formula  symmetry  system  method  remark  surface energy referenced to the bulk and molecular H2 [J m-2]
(111) c-silicon surface  -  15.8 Å thick hydrogen-passivated film  RPBE  -  0.027
(10-10) 2H-SiGe surface  -  13.6 Å thick hydrogen-passivated film  GGA-PBE  doubtful: it includes the strain energy of another functional's geometry  0.237
2H-SiC  P63mc  (11-20) surface, 7.7 Å film, hydrogen-capped  GGA-PBE  -  -0.035
diamond-cubic Ge  Fd-3m  (111) surface, 10.0 Å film, hydrogen-capped  r2SCAN meta-GGA  doubtful: it includes the strain energy of another functional's geometry  0.289